Cs₂HOCl(010) (No. 11), d_slab = 9.3 Å | WC (remark: doubtful: it includes the strain energy of another functional's geometry) | surface energy: 0.2 J/m2
Zr₄PN₂ (No. 63), neutral P vacancy (V(P)), 28-atom cell, chemical potentials of the pure elements | HSE06 (remark: doubtful: it includes the strain energy of another functional's geometry) | formation energy: 3.4 eV
Sr₃Bi₂S₄Te₂ (No. 166), K substitutional on Sr (K(Sr)) (site 2 of 2), site fraction 1/9 | r²SCAN+D4 (remark: doubtful: the moment doesn't fit the electron count, so bands are partly filled on this k-mesh) | net spin moment of the cell: 0.514 μB | largest spin moment on one atom: 0.139 μB
CaZn₃Al(100) (No. 107), d_slab = 4.2 Å | HSE06 | work function: 3.4 eV
dicalcium stannate (Ca₂SnO₄) (No. 74), Pb substitutional on Sn (Pb(Sn)), site fraction 1/4 | LDA (remark: doubtful: it includes the strain energy of another functional's geometry) | substitution energy: 2.1 eV
CaTi₂O₄ (No. 63), Cr substitutional on Ca (Cr(Ca)), site fraction 1/6 | PBEsol | density of states within about 0.4 eV of the Fermi level: 0.405 states/eV per atom | spin polarisation near the Fermi level: -0.42 % | net spin moment of the cell: 2.001 μB | largest spin moment on one atom: 2.018 μB
Au7CdAg2 (C2/m) | PET-MAD-S 1.6 (machine-learned potential) | formation energy: -0.1 eV/atom
ScMnGe (P4/nmm), Cr substituting for Mn, 1 in 8 | PBEsol (remark: doubtful) | lattice constant a: 3.769 Å | lattice constant c: 6.771 Å | mean distance from the doped site to its 12 nearest neighbours: 2.697 Å | change in volume per atom: -0.122 %